Task: estimate the PBEsol result for a (010)-oriented surface of Al2 Ru3 Ti1 in Cmmm, no. 65 (12.7 Å film).
Answer: calculated band-gap energy 0.00 eV

Q: What does LDA give for Sb substituting for Si in Sr2SiCN4 in C2/m (1 in 4)?
A: The total magnetic moment per cell is 0.996 μB and the maximum atom-resolved spin moment is 0.207 μB.

Task: estimate the HSE06 result for a (110)-oriented surface of Pd8 Rh1 in I4/mmm, no. 139 (17.4 Å film).
Answer: density of states within about 0.2 eV of the Fermi energy 1.163 states/eV per atom

Task: estimate the PBEsol result for a neutral Sn_{Ag} center (next to 10 Ag and 2 Sn) in Ag7 Sn1 in Fm-3m, no. 225 (32-atom cell, Sn-rich).
Answer: formation enthalpy 0.28 eV